Computed values

Ni4Fe [Immm, no. 71] | r2SCAN | magnetisation: 1.26 T | spin polarisation at Fermi level: -70 % [lab value: Ni0.8Fe0.2 (alloy, Fm-3m): saturation magnetisation 1 T (Brillouin light scattering)]
PuPaNaS4 [Imma, no. 74] | r2SCAN+rVV10 | magnetisation: 0.36 T
FeCs5O4 [P21/c, no. 14] | r2SCAN+U+rVV10 | magnetisation: 0.12 T
Pt6PdCo5 [Cmmm, no. 65] | r2SCAN | magnetisation: 0.93 T | spin polarisation at Fermi level: -34 %
La5Ga [C2/m] | r2SCAN | magnetisation: 0.017 T | spin polarisation at Fermi level: -3 %
Np3ScNa4S8 [R-3m, no. 166] | r2SCAN | magnetisation: 0.38 T
TiMgKCl6 [C2/c, no. 15] | r2SCAN+U+rVV10 | magnetisation: 0.049 T
NiK3O2 [P42/mnm, no. 136] | r2SCAN | magnetisation: 0.092 T
Ni15FeSb4 [P4/mmm, no. 123] | r2SCAN | magnetisation: 0.30 T | spin polarisation at Fermi level: -7 %
Ti4NbCo3 [Pmmm] | r2SCAN | magnetisation: 0.16 T | spin polarisation at Fermi level: 34 %
Ni7Ir3 [C2/m] | r2SCAN | magnetisation: 0.79 T | spin polarisation at Fermi level: -56 %
Pd5Ni7 [C2/m, no. 12] | r2SCAN | magnetisation: 0.57 T | spin polarisation at Fermi level: -72 %